Crystal & Space group & Case & Theory & Total spin-up minus spin-down population of the O atoms [electrons] & Total spin-up minus spin-down population of the Sc atoms [electrons] & Total spin-up minus spin-down population of the Ta atoms [electrons] & Total spin-up minus spin-down population of the Zr atoms [electrons] \\
\hline
monoclinic ZrO2 & P21/c & Sc on Zr's site next to Ta on Zr's site, charge +1, spin 1/2, about C1 symmetry & PBEsol on HSE06 geometries & 1.05 & -0.01 & 0.00 & -0.04 \\